First-principles data

Q: What does PBEsol on r²SCAN geometries give for Sc on the Ta site in Ta₂C (tantalum hemicarbide) (space group P3̄m1) (remark: not checked against measurements)?
A: The solution energy (against bulk Sc and bulk Ta) is 0.60 eV.

Task: estimate the RPBE on r²SCAN geometries result for Mn on the Si site in Pd₂Si (palladium silicide) (space group P6̄2m) (energetically preferred site among the inequivalent ones) (remark: not checked against measurements).
Answer: solution energy (against bulk Mn and bulk Si) 1.19 eV

Task: estimate the RPBE on rescaled r²SCAN geometries result for I at an interstitial site in IrSi (iridium monosilicide) (space group Pnma) (energetically most favorable site, gaseous I2 as the I reservoir) (remark: not checked against measurements; the lowest interstitial has a host atom off its site, which may take a high barrier to reach; the small cell strains the interstitial, raising its energy).
Answer: solution energy (without zero-point energy) 5.90 eV and solution energy (with zero-point energy from r2SCAN) 5.92 eV

Task: estimate the PBEsol on rescaled r²SCAN geometries result for the bound S–vacancy pair, with the vacancy on the Mo site, in MoN (molybdenum mononitride) (space group Pnma) (S at Mo vacancy, 5 Mo and 4 N neighbours, host N displaced off lattice sites, vacancy formation included, S₂ gas and elemental Mo references) (remark: not checked against measurements; the defect's cell may have distorted, which slightly raises its energy).
Answer: solution energy (without zero-point energy) 3.38 eV and solution energy (with zero-point energy from r2SCAN) 3.44 eV

Q: What does PBEsol on r²SCAN geometries give for interstitially incorporated Mo in amorphous W₂N (initially placed in the largest voids and relaxed, averaged over sites) (remark: not checked against measurements; a learned potential made the glass; an estimate, as the glass settled further at some sites)?
A: The solution energy (against bulk Mo) is 0.46 eV.

Q: What does r²SCAN give for Ta_i in a-SiN:H ([H] = 20 at.%) (q = +1, E_F = E_g/2 above the VBM, average of the lowest-energy sites of all cells) (remark: not checked against measurements; the glass is a bond-switching model; the glass settled further in some cells)?
A: The solution energy (against bulk Ta) is 1.72 eV and the solution energy (against a free Ta atom) is -6.20 eV.

Task: estimate the HSE06 on r²SCAN geometries result for interstitially incorporated Mo in amorphous Ta₃N₅ (q = +5, E_F = E_g/2 above the VBM, average of the lowest-energy sites of all cells) (remark: not checked against measurements; a learned potential made the glass).
Answer: solution energy (against a free Mo atom) -8.46 eV

Q: What does PBEsol on r²SCAN geometries give for K on the Ta site in tantalum nitride Ta₄N₅ (space group I4/m) (remark: not checked against measurements)?
A: The solution energy (against bulk K and bulk Ta) is 5.60 eV.

Task: estimate the RPBE on r²SCAN geometries result for Ga on Ti's site in TiSi (space group Pnma) (remark: not checked against measurements).
Answer: solution energy (against bulk Ga and bulk Ti) 3.50 eV

Task: estimate the PBEsol on rescaled r²SCAN geometries result for the bound C–vacancy pair, with the vacancy on the Si site, in NiSi (nickel monosilicide) (space group Pnma) (C coordinated by 5 Ni, vacancy formation energy included, referenced to diamond and elemental Si) (remark: not checked against measurements).
Answer: solution energy (without zero-point energy) 3.52 eV

Task: estimate the optB86b-vdW on r²SCAN geometries result for Cu on the Nb site in NbAl₃ (niobium trialuminide) (space group I4/mmm) (rich limits from the elemental reference phases or the onset of spontaneous vacancy formation, neglecting secondary compound phases) (remark: not checked against measurements).
Answer: solution energy (Nb-rich, Cu from bulk Cu) 2.23 eV and solution energy (Al-rich, Cu from bulk Cu) 0.55 eV

Q: What does r²SCAN give for a single Ag impurity in OSG (SiCOH) with a CH3/Si ratio of 1 (q = +2, E_F = E_g/2 above the VBM, average of the lowest-energy sites of all cells) (remark: not checked against measurements; the glass is a bond-switching model)?
A: The solution energy (against bulk Ag) is 6.38 eV and the solution energy (against a free Ag atom) is 3.51 eV.